Calculated properties

YInSc2Al2N6 [C2, monoclinic]
functional: WC
remark: doubtful: it includes the strain energy of another functional's geometry
energy relative to the composition-weighted average of YScAlN3 and InScAlN3 in their Imm2 forms: -11.84 meV/atom